r2SCAN+rVV10 gives V-doped anatase TiO2 (4 V on Ti sites and 1 Ti vacancy per 12 formula units) (space group P1, fully optimized lattice, most stable atomic arrangement found) (remark: not checked against measurements) a V effective coordination number of 4, a Δr_max(V) from the ideal site of 0.32 Å and a Δr_max(O) from the ideal site of 0.38 Å.